DFT results

At the HSE06 hybrid DFT level, cubic perovskite strontium germanate (remark: or more) shows a minimum vertical separation between the two lowest conduction bands near the CBM (HSE06) of 3 eV.